Calculations on the (001) monoclinic TmMoO4Cl surface [C2/m] with DFT (r2SCAN) yield an adsorption energy E_ads of H2O on a surface metal or metalloid cation of -0.97 eV, an adsorption energy E_ads of CO on a surface metal or metalloid cation of -0.44 eV and a CO adsorption energy minus H2O adsorption energy on a metal/metalloid cation of 0.53 eV.
With DFT (r2SCAN), we obtain for the (100) surface of Hf5W3O19 [P-1] (on: cation) an adsorption energy E_ads of H2O on a surface metal or metalloid cation of -1.24 eV, an adsorption energy E_ads of NH3 on a surface metal or metalloid cation of -1.56 eV and a H2O adsorption energy minus NH3 adsorption energy on a metal/metalloid cation of 0.32 eV.
Calculations on the (10-14) surface of Dy5Co(BO3)6 [P-3] (on: cation) with DFT (r2SCAN) yield an adsorption energy E_ads of H2O on a surface metal or metalloid cation of -1.36 eV, an adsorption energy E_ads of NH3 on a surface metal or metalloid cation of -1.79 eV and a H2O adsorption energy minus NH3 adsorption energy on a metal/metalloid cation of 0.43 eV.
With DFT (r2SCAN), we obtain for the (010) surface of Hg2GeO4 [Fddd] (on: cation) (remark: with the H2O split) an adsorption energy E_ads of H2O on a surface metal or metalloid cation of -1.04 eV.
With DFT (r2SCAN), we obtain for the (10-10) wurtzite MnO surface [P6_3mc] (on: cation) an adsorption energy E_ads of H2O on a surface metal or metalloid cation of -1.00 eV, an adsorption energy E_ads of NH3 on a surface metal or metalloid cation of -1.00 eV and a H2O adsorption energy minus NH3 adsorption energy on a metal/metalloid cation of 0.00 eV.
With DFT (r2SCAN), we obtain for the (100) triclinic Bi3CuW3TeO16 surface [P1] (on: cation) an adsorption energy E_ads of H2O on a surface metal or metalloid cation of -1.32 eV, an adsorption energy E_ads of NH3 on a surface metal or metalloid cation of -1.58 eV and a H2O adsorption energy minus NH3 adsorption energy on a metal/metalloid cation of 0.26 eV.
With DFT (r2SCAN), we obtain for the (201) surface of NiTi7O16 [P21/m] (on: cation) an adsorption energy E_ads of H2O on a surface metal or metalloid cation of -1.09 eV, an adsorption energy E_ads of NH3 on a surface metal or metalloid cation of -1.81 eV and a H2O adsorption energy minus NH3 adsorption energy on a metal/metalloid cation of 0.73 eV.
Calculations on the (0001) trigonal Ag2MnTeO6 surface [P-31c] (on: cation) with r2SCAN+U yield an adsorption energy E_ads of H2O on a surface metal or metalloid cation of -0.66 eV, an adsorption energy E_ads of NH3 on a surface metal or metalloid cation of -0.86 eV and a H2O adsorption energy minus NH3 adsorption energy on a metal/metalloid cation of 0.20 eV.
With r2SCAN+U, we obtain for the (110) monoclinic VO2 surface [C2/m] (on: cation) an adsorption energy E_ads of H2O on a surface metal or metalloid cation of -0.86 eV, an adsorption energy E_ads of NH3 on a surface metal or metalloid cation of -1.08 eV and a H2O adsorption energy minus NH3 adsorption energy on a metal/metalloid cation of 0.22 eV.
Calculations on the (10-10) hexagonal WO3 surface [P6cc] (on: cation) with DFT (r2SCAN) yield an adsorption energy E_ads of H2O on a surface metal or metalloid cation of -1.07 eV, an adsorption energy E_ads of NH3 on a surface metal or metalloid cation of -1.50 eV and a H2O adsorption energy minus NH3 adsorption energy on a metal/metalloid cation of 0.43 eV.
Calculations on the (0001) trigonal Rb3NdSb2O6 surface [P-3m1] with DFT (r2SCAN) (remark: with the H2O split) yield an adsorption energy E_ads of H2O on a surface metal or metalloid cation of -0.67 eV and a H2O adsorption energy minus NH3 adsorption energy on a metal/metalloid cation of -0.27 eV.
With DFT (r2SCAN), we obtain for the (11-2) surface of Sr2CeRuO6 [P21/c] (on: cation) (remark: with the H2O split) an adsorption energy E_ads of H2O on a surface metal or metalloid cation of -1.68 eV and a CO adsorption energy minus H2O adsorption energy on a metal/metalloid cation of -0.15 eV.
With r2SCAN+U with 6 eV on Ni, we obtain for the (01-12) rhombohedral NiPtO3 surface [R-3] (on: cation, u: Ni 6) (remark: with the H2O split) an adsorption energy E_ads of H2O on a surface metal or metalloid cation of -1.97 eV and a H2O adsorption energy minus NH3 adsorption energy on a metal/metalloid cation of 0.49 eV.
Calculations on the (001) monoclinic AgVMoTeO8 surface [C2] with DFT (r2SCAN) yield an adsorption energy E_ads of H2O on a surface metal or metalloid cation of -0.90 eV, an adsorption energy E_ads of NH3 on a surface metal or metalloid cation of -1.17 eV and a H2O adsorption energy minus NH3 adsorption energy on a metal/metalloid cation of 0.27 eV.
Calculations on the (001) monoclinic CoMn2AuO6 surface [C2/m] (on: cation) with r2SCAN+U (remark: with the H2O split) yield an adsorption energy E_ads of H2O on a surface metal or metalloid cation of -2.42 eV.
Calculations on the (010) orthorhombic Bi4ZnW3O16 surface [Ccc2] (on: cation) with DFT (r2SCAN) yield an adsorption energy E_ads of H2O on a surface metal or metalloid cation of -1.76 eV, an adsorption energy E_ads of NH3 on a surface metal or metalloid cation of -1.86 eV and a H2O adsorption energy minus NH3 adsorption energy on a metal/metalloid cation of 0.10 eV.
With r2SCAN+U, we obtain for the (110) orthorhombic Ti4W6O25 surface [Cmcm] (on: cation) an adsorption energy E_ads of H2O on a surface metal or metalloid cation of -1.31 eV, an adsorption energy E_ads of NH3 on a surface metal or metalloid cation of -1.91 eV and a H2O adsorption energy minus NH3 adsorption energy on a metal/metalloid cation of 0.61 eV.
With r2SCAN+U, we obtain for the (100) surface of Cu3Cr2IrO6 [C2/m] (on: cation) an adsorption energy E_ads of H2O on a surface metal or metalloid cation of -1.30 eV, an adsorption energy E_ads of NH3 on a surface metal or metalloid cation of -1.89 eV and a H2O adsorption energy minus NH3 adsorption energy on a metal/metalloid cation of 0.59 eV.
With r2SCAN+U, we obtain for the (100) orthorhombic Cu2Ni4(TeO6)(TeO3)2 surface [P2_12_12] (on: cation) an adsorption energy E_ads of H2O on a surface metal or metalloid cation of -1.03 eV, an adsorption energy E_ads of NH3 on a surface metal or metalloid cation of -1.51 eV and a H2O adsorption energy minus NH3 adsorption energy on a metal/metalloid cation of 0.48 eV.
Calculations on the (510) monoclinic Ce8Pt2HfO20 surface [C2] (on: cation) with r2SCAN+U (remark: with the H2O split) yield an adsorption energy E_ads of H2O on a surface metal or metalloid cation of -1.83 eV and a H2O adsorption energy minus NH3 adsorption energy on a metal/metalloid cation of 0.48 eV.
Calculations on the (100) monoclinic CuV3O9 surface [C2/c] with DFT (r2SCAN) yield an adsorption energy E_ads of H2O on a surface metal or metalloid cation of -0.90 eV, an adsorption energy E_ads of NH3 on a surface metal or metalloid cation of -1.37 eV and a H2O adsorption energy minus NH3 adsorption energy on a metal/metalloid cation of 0.47 eV.
Calculations on the (001) monoclinic Rb2Ba6CuTa3Nb6O30 surface [P2/m] with DFT (r2SCAN) yield an adsorption energy E_ads of H2O on a surface metal or metalloid cation of -0.96 eV, an adsorption energy E_ads of NH3 on a surface metal or metalloid cation of -1.17 eV and a H2O adsorption energy minus NH3 adsorption energy on a metal/metalloid cation of 0.21 eV.
Calculations on the (001) monoclinic CuMnTeO6 surface [C2] (on: cation) with r2SCAN+U yield an adsorption energy E_ads of H2O on a surface metal or metalloid cation of -1.14 eV, an adsorption energy E_ads of NH3 on a surface metal or metalloid cation of -1.56 eV and a H2O adsorption energy minus NH3 adsorption energy on a metal/metalloid cation of 0.42 eV.
Calculations on the (123) orthorhombic Ce7Y2Pt2Pa2O24 surface [Immm] with DFT (r2SCAN) (remark: with the H2O split) yield an adsorption energy E_ads of H2O on a surface metal or metalloid cation of -1.87 eV and a H2O adsorption energy minus NH3 adsorption energy on a metal/metalloid cation of 0.51 eV.
With DFT (r2SCAN), we obtain for the (001) orthorhombic Mn2GeO6 surface [Pmma] (remark: with the H2O split) an adsorption energy E_ads of H2O on a surface metal or metalloid cation of -1.56 eV and a H2O adsorption energy minus NH3 adsorption energy on a metal/metalloid cation of 0.20 eV.
With DFT (r2SCAN), we obtain for the (010) orthorhombic SrV3O9 surface [C222_1] an adsorption energy E_ads of H2O on a surface metal or metalloid cation of -0.85 eV.
With r2SCAN+U, we obtain for the (100) orthorhombic Mo2O3 surface [Pbcn] (remark: with the H2O split) an adsorption energy E_ads of H2O on a surface metal or metalloid cation of -1.44 eV and a CO adsorption energy minus H2O adsorption energy on a metal/metalloid cation of 0.27 eV.
With r2SCAN+U, we obtain for the (0001) rhombohedral Zn2Ni3O8 surface [R-3m] (on: cation) an adsorption energy E_ads of H2O on a surface metal or metalloid cation of -0.82 eV, an adsorption energy E_ads of NH3 on a surface metal or metalloid cation of -1.19 eV and a H2O adsorption energy minus NH3 adsorption energy on a metal/metalloid cation of 0.37 eV.
Calculations on the (10-1) surface of ScMo2O6 [P21] with r2SCAN+U yield an adsorption energy E_ads of H2O on a surface metal or metalloid cation of -1.37 eV, an adsorption energy E_ads of CO on a surface metal or metalloid cation of -0.66 eV and a CO adsorption energy minus H2O adsorption energy on a metal/metalloid cation of 0.71 eV.